Within r²SCAN, HfZrNi2Cu2Al2 (P-4m2) is found to have a lightness in the CIE L*a*b* color space of 70, a CIELAB a* of 6, a yellowness (b*) of 0.00 and a CIELAB chroma of 6.

Within r²SCAN, Y4MgZn2Ga (R-3m) is found to have a lightness in the CIE L*a*b* color space of 78, a CIELAB a* of -2, a yellowness (b*) of -2 and a CIELAB chroma of 3.

Within r²SCAN, hexagonal YPdTl intermetallic (P-62m) is found to have a lightness in the CIE L*a*b* color space of 77, a CIELAB a* of -1, a yellowness (b*) of 4 and a CIELAB chroma of 4.

Within r²SCAN, tetragonal AgIn12Bi3 intermetallic (P4/mmm) is found to have a lightness in the CIE L*a*b* color space of 92, a CIELAB a* of 0.00, a yellowness (b*) of 1 and a CIELAB chroma of 1.

monoclinic Ca2GaBiP (calcium gallium bismuth phosphide) (P2_1/m) was studied in r2SCAN+rVV10, where its lightness in the CIE L*a*b* color space equals 66, its CIELAB a* equals 1, its yellowness (b*) equals 0.00 and its CIELAB chroma equals 1.

orthorhombic Mg4Sn intermetallic (Imma) was studied in r²SCAN, where its lightness in the CIE L*a*b* color space equals 92, its CIELAB a* equals 0.00, its yellowness (b*) equals -1 and its CIELAB chroma equals 1.

Within r²SCAN, orthorhombic Ba3Sn5 intermetallic (Cmcm) is found to have a lightness in the CIE L*a*b* color space of 75, a CIELAB a* of -1, a yellowness (b*) of -1 and a CIELAB chroma of 1.

Within r²SCAN, monoclinic IrZn4Ga intermetallic (C2/c) is found to have a lightness in the CIE L*a*b* color space of 80, a CIELAB a* of -1, a yellowness (b*) of 4 and a CIELAB chroma of 4.

PdPt (Pmmn) was studied in r²SCAN, where its lightness in the CIE L*a*b* color space equals 88, its CIELAB a* equals 1, its yellowness (b*) equals 4 and its CIELAB chroma equals 4.

Within r²SCAN, orthorhombic YHfNi2Al4 intermetallic (Amm2) is found to have a lightness in the CIE L*a*b* color space of 79, a CIELAB a* of -1, a yellowness (b*) of 5 and a CIELAB chroma of 5.

SrCu2BSe4 (I-42m) was studied in r²SCAN, where its lightness in the CIE L*a*b* color space equals 48, its CIELAB a* equals 1, its yellowness (b*) equals -12 and its CIELAB chroma equals 12.

Within r²SCAN, Ca4YAu5 (P4/mmm) is found to have a lightness in the CIE L*a*b* color space of 72, a CIELAB a* of 22, a yellowness (b*) of 4 and a CIELAB chroma of 22.